First-principles data

formula  case  functional  remark  smallest-magnitude principal component of A(²⁷Al) [MHz]  principal ²⁷Al hyperfine coupling of second-largest magnitude [MHz]  aluminum-27 A-tensor principal value with the largest magnitude [MHz]
AlN  vacancy–Ge defect pair (V(Al)–Ge(Al)), charge 0, spin 1, about C1 symmetry, nucleus: Al with 4 N at 1.87 to 1.89 Å, 1.87 Å from the atom with the most spin, the higher in isotropic coupling's size of 2 such  HSE06  the isotropic part lacks core polarization  -13.4  -14.9  -15.2
sapphire (Al2O3)  N–Ge defect pair (N(O)–Ge(Al)), charge +1, spin 1/2, about C1 symmetry, nucleus: Al with 5 O at 1.82 to 2.01 Å and 1 N at 2.10 Å, 2.1 Å from the atom with the most spin  HSE06  the isotropic part lacks core polarization  -3.44  -3.56  7.75